Calculations on a Sn-on-Sb substitution (5-fold site) in Sr<sub>2</sub>Rh<sub>4</sub>BiSb<sub>3</sub> (C222, #21) (substitution level 1/9) with DFT (PBEsol) yield an average DOS within approximately ±0.4 eV of the Fermi level of 0.658 states/eV per atom.
Calculations on Zr<sub>2</sub>Pt<sub>3</sub>Si<sub>4</sub> (P2<sub>1</sub>/c, #14) with DFT (r2SCAN) yield an average DOS within approximately ±0.4 eV of the Fermi level of 0.332 states/eV per atom.
Calculations on Pd substituting for Pt (10-fold site) in CaPt4Ga6 (P-6m2) (1 in 12) with DFT (PBEsol) yield an average DOS within approximately ±0.4 eV of the Fermi level of 0.370 states/eV per atom.
Calculations on an As-on-O substitution in iron(II,III) oxide (I4<sub>1</sub>/amd, #141) (substitution level 1/16) with hybrid DFT (HSE06) (remark: doubtful: the run may have ended in a false, metastable or unconverged electronic or spin state) yield an average DOS within approximately ±0.4 eV of the Fermi level of 0.120 states/eV per atom, a spin polarisation of the electronic states near the Fermi level of -35.41 % and a total spin magnetic moment of the cell of 51.99 μ_B.
Calculations on neutral interstitial Y in Y<sub>3</sub>RhGa<sub>3</sub>Si<sub>2</sub> (P31m, #157) (27 atoms per supercell) with DFT (PBEsol) yield an average DOS within approximately ±0.4 eV of the Fermi level of 0.395 states/eV per atom.
With hybrid DFT (HSE06), we obtain for a Mo-on-Au substitution in A15 V<sub>3</sub>Au (Pm-3n, #223) (substitution level 1/8) an average DOS within approximately ±0.4 eV of the Fermi level of 0.751 states/eV per atom.
With DFT (PBEsol), we obtain for a Cr-on-Mn substitution in Mn<sub>2</sub>Fe<sub>4</sub>PdNi<sub>5</sub> (P2/m, #10) (substitution level 1/4) (remark: doubtful) an average DOS within approximately ±0.4 eV of the Fermi level of 0.983 states/eV per atom, a spin polarisation of the electronic states near the Fermi level of -11.15 %, a total spin magnetic moment of the cell of 32.19 μ_B and a maximum spin magnetic moment on a single atom of 2.983 μ_B.
Calculations on HfAgCu (P4/mmm) with optB86b-vdW yield an average DOS within approximately ±0.4 eV of the Fermi level of 0.479 states/eV per atom.